Task: estimate the r2SCANh result for BaO6PbTi2 (P4mm).
Answer: formation energy -3.0 eV per atom

Task: estimate the r2SCAN+rVV10 result for AgLaSrTe3 (Pnma).
Answer: formation energy -1.5 eV per atom

Task: estimate the r2SCAN meta-GGA result for RuTa3 (P4/mmm).
Answer: volume 17 Å³ per atom

Task: estimate the HSE06 hybrid DFT result for half-Heusler PbPdZr (F-43m).
Answer: calculated band gap 0.5 eV

Q: What does r2SCAN+rVV10 give for the (11-22) surface of Ge2TeO6 (P-31m)?
A: The surface energy is 0.8 J/m².

Task: estimate the r2SCAN meta-GGA result for O6SbScTi (P312).
Answer: volume 11 Å³ per atom

Task: estimate the DFT (PBEsol) result for Cu3La3P4 (I-43d).
Answer: bulk modulus 97 GPa

Task: estimate the Boltzmann equation in r2SCAN, with Pb's mass set to 40 result for lead(II) tungstate-III (P21/c) (temperature: 300, mass of: Pb, mass: 40.0).
Answer: share of the lattice thermal conductivity that is tunnelling between modes at 300 K by the Boltzmann equation in r2SCAN, with one element's mass changed 56.35 %, share of the heat-carrying phonons' scattering that is by four-phonon collisions at 300 K by the Boltzmann equation in r2SCAN, with one element's mass changed 17.5 %, free path beyond which half of the heat is carried at 300 K by the Boltzmann equation in r2SCAN, with one element's mass changed 4.1 nm, lattice thermal conductivity along a at 300 K by the Boltzmann equation in r2SCAN, with one element's mass changed 0.82 W/(m K), lattice thermal conductivity along b at 300 K by the Boltzmann equation in r2SCAN, with one element's mass changed 1.21 W/(m K) and lattice thermal conductivity along c at 300 K by the Boltzmann equation in r2SCAN, with one element's mass changed 1.03 W/(m K)